[HSE06] Mo3Co3Al2 (space group R32, No. 155), (10-10) surface, 6.0 Å thick layer (remark: doubtful: it includes the strain energy of another functional's geometry): surface energy = 2.45 J/m²
[HSE06] Cd5HgTe6 (space group C2, No. 5), (100) surface, 13.8 Å thick layer: calculated smallest direct gap = 1.735 eV
[r²SCAN] Mn3Si (space group Fm-3m), Ge substituting for Si, 1 in 8 (remark: doubtful: the cells may be in different spin or electronic states, so their differences needn't come from the stated change): lattice constant a = 5.659 Å, mean distance from the doped site to its 8 nearest neighbours = 2.480 Å, change in volume per atom = 4.899 %
[HSE06] M-GdTaO4, (010) surface, 16.5 Å thick layer: magnetic moment = 1.17 μB per atom